* HfPt5Ga2 (I4/mmm): r2SCAN meta-GGA average volume per atom 15 A^3/atom
* Ca10LaPd10F63 (P3): GGA-PBEsol average volume per atom 15 A^3/atom
* Hf4Rh3Pt9 (Pm-3m): r2SCAN meta-GGA average volume per atom 16 A^3/atom
* BaB5C2N2H3 (Cm): HSE06 hybrid DFT average volume per atom 10 A^3/atom
* SrLa2Co2O6 (C2/m): r2SCAN+U average volume per atom 14 A^3/atom
* VFeOsAl (F-43m): r2SCAN meta-GGA average volume per atom 13 A^3/atom
* BaHf2SnS6 (Pmc21): r2SCAN+rVV10 average volume per atom 24 A^3/atom
* Rb3Ba4Ca8Si5As2 (P4/mmm): r2SCAN+rVV10 average volume per atom 35 A^3/atom